Calculated properties

Q: What does B1WC give for CsNiRhCl6 (P-31m, no. 162) (+4.5% shear strain between [11-20] and [1-100])?
A: The highest spin magnetic moment among all atomic sites is 1.437 μB.

Task: estimate the SOGGA result for CoPt4 (R-3m, no. 166) (spins 120° spiral).
Answer: highest spin magnetic moment among all atomic sites 1.711 μB and energy relative to the state initialized with parallel spins 251.2 meV per Co atom

Q: What does r2SCAN give for ScHfCoZn (P4mm, no. 99) (spins alternating (001) planes) (remark: doubtful)?
A: The highest spin magnetic moment among all atomic sites is 1.311 μB.

Task: estimate the HSE06 result for Mn2S3 (R-3c) (at 4.5 GPa).
Answer: highest spin magnetic moment among all atomic sites 3.335 μB

Q: What does r2SCAN+D3(BJ) give for trippkeite CuAs2O4 (+1.5% biaxial strain in the (110) plane)?
A: The highest spin magnetic moment among all atomic sites is 0.679 μB, the strain energy Es is 2.252 meV atom⁻¹ and the mean in-plane stress (negative in compression) is 1.892 GPa.

Task: estimate the LDA result for Mg2MnCl6 (C2/m, no. 12) (spins ferromagnetic).
Answer: highest spin magnetic moment among all atomic sites 4.576 μB

Task: estimate the HSE06 result for V2InO6 (C2/m, no. 12) (+2.25% biaxial strain in the (001) plane).
Answer: highest spin magnetic moment among all atomic sites 0.586 μB

Q: What does LDA give for VSe (Cmcm, no. 63) (+3% uniaxial strain along [010])?
A: The highest spin magnetic moment among all atomic sites is 2.547 μB.

Task: estimate the HSE06 result for paramontroseite VO2 (Pnma, no. 62) (+1% uniaxial strain along [001]).
Answer: highest spin magnetic moment among all atomic sites 0.816 μB

Q: What does PBEsol give for HgNiC4N4S4 (I-4)?
A: The highest spin magnetic moment among all atomic sites is 1.421 μB.

Q: What does r2SCAN+SOC give for BaAl2Fe2O7 (P6_3/m, no. 176) (at 4.5 GPa)?
A: The highest spin magnetic moment among all atomic sites is 4.147 μB and the maximum absolute site-resolved orbital moment m_orb is 0.012 μB.

Q: What does rev-vdW-DF2 give for RhSeSO8 (Cm) (at 4 GPa)?
A: The highest spin magnetic moment among all atomic sites is 0.525 μB.

Q: What does r2SCAN+rVV10 give for CdLa2MnO6 (R-3, no. 148)?
A: The highest spin magnetic moment among all atomic sites is 2.632 μB.

Task: estimate the OFR2 result for SnV2S6 (C2/m, no. 12) (spins alternating (010) planes).
Answer: highest spin magnetic moment among all atomic sites 0.717 μB

Q: What does GAM give for Y3Ni2MnAl3 (P-62m, no. 189) (spins up-up-down)?
A: The highest spin magnetic moment among all atomic sites is 3.363 μB.

Q: What does LDA+U+SOC give for CmCl3 (P6_3/m, no. 176) (+3.6% shear strain between [11-20] and [1-100])?
A: The highest spin magnetic moment among all atomic sites is 6.421 μB and the maximum absolute site-resolved orbital moment m_orb is 0.110 μB.

Q: What does HSE06 give for KMoBr6 (R-3m) (remark: doubtful: it relaxed to a cell whose proportions differ from the given one's by over 8%)?
A: The highest spin magnetic moment among all atomic sites is 0.907 μB.

Q: What does HSE06 give for Cr2NbVO8 (Pmmm, no. 47)?
A: The highest spin magnetic moment among all atomic sites is 2.808 μB.

Task: estimate the r2SCAN result for CoTiCl6 (R-3, no. 148) (on the lattice of MnTiCl6).
Answer: highest spin magnetic moment among all atomic sites 2.621 μB and median optical transition energy 4.117 eV

Q: What does HSE06 give for magnetite (Fe3O4) (Fd-3m)?
A: The highest spin magnetic moment among all atomic sites is 4.025 μB.
Measurements on Fe3O4 (Fd-3m) find an ordered moment of 3.82 μB (single crystal, for Fe, 298 K, A (tetrahedral) site, 1.2% Ti, room temperature uncertain).

Q: What does HSE06+D3(BJ) give for NdOI (P4/nmm, no. 129)?
A: The highest spin magnetic moment among all atomic sites is 2.898 μB.

Q: What does r2SCAN give for Hf2Mo2TiO10 (R3m, no. 160) (remark: doubtful: two programs disagree under PBEsol)?
A: The highest spin magnetic moment among all atomic sites is 1.790 μB.

Q: What does LDA+U give for C18H19Br2FeN6O3S2 (Cc, no. 9)?
A: The highest spin magnetic moment among all atomic sites is 4.154 μB.

Q: What does PBE+U give for Gd3Cu8Ga4 (P6_3mc, no. 186)?
A: The highest spin magnetic moment among all atomic sites is 6.990 μB.